First-principles data

When WFe2B4 [Immm] is calculated with DFT-r2SCAN, the mean Bader charge (W) is 1.21 e, the mean Bader charge (Fe) is 0.52 e and the mean Bader charge (B) is -0.56 e.
We ran DFT-r2SCAN on Sc4Ir2Au [R-3m] and found that its wavelength (dip in reflectance) is 450 nm and its reflectance (dip in reflectance) is 38 %.
We ran r2SCAN+U on Nd2Cu2O5 [Pbam] and found that its mean Bader charge (Nd) is 2.18 e, its mean Bader charge (Cu) is 1.09 e and its mean Bader charge (O) is -1.31 e.
We ran r2SCAN shifted to the HSE06 gap on orthorhombic Cu3RbS5Y2 [Cmcm, #63] and found that its refractive index at 589 nm (along a) is 2.73, its refractive index at 589 nm (along b) is 2.76 and its refractive index at 589 nm (along c) is 2.87.